{"formula": "Zr5Al2B3", "sg": "R-3m", "xc": "MS1", "remark": "doubtful: it includes the strain energy of another functional's geometry", "formation energy from the elements [eV atom⁻¹]": -0.39}
{"formula": "Al2Ti5W", "sg": "P-4m2", "xc": "PET-OMat-S (machine-learned potential)", "second-order elastic constant C44 [GPa]": 28.52, "Voigt-Reuss-Hill Poisson ratio ν_VRH": 0.346, "isotropic aggregate VP [km s⁻¹]": 5.491, "S-wave velocity of the polycrystalline material [km s⁻¹]": 2.667, "elastic-constant Debye temperature TD [K]": 351.4}